Simulation summary

[r2SCAN+rVV10] isolated slab with 2 metal-atom layers built from bulk P42/nmc ZrO₂ in the (110) orientation, hkl for a 3.6 × 3.6 × 5.2 Å cell, adsorbate-free, in-plane cell optimized, areas quoted as cleaved (remark: not checked against measurements; the film left that phase as it relaxed, and what it became depends on the search): in-plane ε_min relative to the bulk lattice parameters, tensile positive = -9.59 %, higher eigenvalue of the in-plane strain tensor relative to bulk, positive for tension = 8.44 %, energy gained by relaxing the in-plane lattice = 469.5 meV per cation